DFT results

NaInS₂ [R-3m] by r2SCAN meta-GGA -> density 3.99 g/cm³, energy above competing phases -72 meV/atom, cohesive energy 3.45 eV/atom